polar orthorhombic (Pca21) Hf₀.₂₅Zr₀.₇₅O₂ with Sc on 12.5% of the cation sites and compensating vacancies on 3.12% of the O sites, stress-free, one quasi-random Zr21Hf7Sc4O62 cell, single domain, axis 1 the long one and 3 along the polarization as counted from fluorite
functional: r2SCAN+rVV10
remark: not checked against measurements; functionals disagree widely
piezoelectric stress coefficient e33: -0.13 C/m2

polar orthorhombic (Pca21) ZrO₂ with Ga on 12.5% of the cation sites and compensating vacancies on 3.12% of the O sites, (111) film at 0% biaxial strain, one quasi-random Zr28Ga4O62 cell, single domain, axis 1 the long one and 3 along the polarization as counted from fluorite
functional: PBEsol
remark: not checked against measurements; the polar phase is strongly distorted
piezoelectric stress coefficient e33: -0.96 C/m2
piezoelectric stress coefficient e31: 0.19 C/m2
piezoelectric stress coefficient e32: -2.09 C/m2
piezoelectric stress coefficient e15: -0.07 C/m2
piezoelectric stress coefficient e24: 1.06 C/m2

wurtzite AlN with Sr on 25% of the cation sites and Ge on 25% of the cation sites, stress-free, one quasi-random Al24Sr12Ge12N48 cell, single domain
functional: r2SCAN+rVV10
remark: not checked against measurements
piezoelectric stress coefficient e33: 0.73 C/m2
piezoelectric stress coefficient e31: -0.35 C/m2
piezoelectric stress coefficient e15: -0.25 C/m2
e31,eff of a substrate-clamped thin film: -0.60 C/m2

polar orthorhombic (Pca21) ZrO₂ with La on 6.25% of the cation sites and Cl on 3.12% of the anion sites, stress-free, one quasi-random Zr30La2O62Cl2 cell, single domain, axis 1 the long one and 3 along the polarization as counted from fluorite
functional: LDA
remark: not checked against measurements
piezoelectric stress coefficient e33: -2.05 C/m2
piezoelectric stress coefficient e31: -1.33 C/m2
piezoelectric stress coefficient e32: -1.78 C/m2
piezoelectric stress coefficient e15: -0.18 C/m2
piezoelectric stress coefficient e24: 0.68 C/m2